DFT results

Calculations on Fe₆C₃N₂ (space group R3̄m) (on the lattice of Al6C3N2) with PBEsol+DMFT yield a max. long-lived d moment (PM state) of 2.215 μB and a maximum short-time (τ = 0) d-shell moment of 2.738 μB.

Calculations on Ir₂Co₃Si₅ (space group C2/m) (-0.8% uniaxial strain along [100]) with PBEsol+DMFT yield a max. long-lived d moment (PM state) of 0.218 μB, a maximum short-time (τ = 0) d-shell moment of 1.361 μB and a quasiparticle mass enhancement of 1.225.